Computed values

crystal  space group  functional  result
Bi1 Ca1 Li1  P6_3/mmc  SevenNet-0 (machine-learned potential)  shear modulus (Hill average) 10.43 GPa; Young's modulus (Hill average) 27.26 GPa; elastic constant C11 48.90 GPa; elastic constant C12 22.88 GPa; elastic constant C13 18.98 GPa; elastic constant C33 20.61 GPa
Ca4 Ir2 N4 Pt1 Rh1  Fmmm  PET-OMat-S (machine-learned potential)  shear modulus (Hill average) 51.57 GPa; Young's modulus (Hill average) 133.3 GPa; Poisson's ratio (Hill average) 0.293; longitudinal speed of sound in a polycrystal 4.896 km/s; transverse speed of sound in a polycrystal 2.649 km/s; elastic Debye temperature 342.8 K
Al5 Mn1 Os6  Cmmm  MACE-MPA-0 (machine-learned potential)  shear modulus (Hill average) 141.8 GPa; Young's modulus (Hill average) 362.8 GPa; Poisson's ratio (Hill average) 0.280; longitudinal speed of sound in a polycrystal 5.841 km/s; transverse speed of sound in a polycrystal 3.231 km/s; elastic Debye temperature 449.4 K
Co1 Fe3 Ir1 Pd1  P3m1  PET-OMat-S (machine-learned potential)  shear modulus (Hill average) 33.84 GPa; Young's modulus (Hill average) 95.12 GPa; elastic constant C11 255.1 GPa; elastic constant C12 138.6 GPa; elastic constant C13 103.0 GPa; elastic constant C33 309.4 GPa
C4 Cr1 Mo2 W1  Cm  SevenNet-l3i5 (machine-learned potential)  shear modulus (Hill average) 152.9 GPa; Young's modulus (Hill average) 400.6 GPa; highest zone-centre vibration of the computed cell 745.3 cm⁻¹; energy relative to the Pmm2 order with 44% unlike pairs -4.300 meV/atom; Poisson's ratio (Hill average) 0.310; longitudinal speed of sound in a polycrystal 7.521 km/s
Ni2CuAl  P4/mmm  PET-OMat-S (machine-learned potential)  shear modulus (Hill average) 80.03 GPa; Young's modulus (Hill average) 207.4 GPa; elastic constant C11 249.8 GPa; elastic constant C12 111.1 GPa; elastic constant C13 146.6 GPa; elastic constant C33 214.8 GPa
Ca2 Ga3 La1 Pd1 Pt2  Amm2  PET-OMat-S (machine-learned potential)  shear modulus (Hill average) 20.62 GPa; Young's modulus (Hill average) 56.67 GPa; Poisson's ratio (Hill average) 0.374; longitudinal speed of sound in a polycrystal 3.559 km/s; transverse speed of sound in a polycrystal 1.595 km/s; elastic Debye temperature 194.0 K
Be3 Hg4 Se2 Te5  R3m  PET-OMAD-S (machine-learned potential)  shear modulus (Hill average) 17.24 GPa; Young's modulus (Hill average) 46.15 GPa; elastic constant C11 63.30 GPa; elastic constant C12 32.57 GPa; elastic constant C13 36.06 GPa; elastic constant C33 105.6 GPa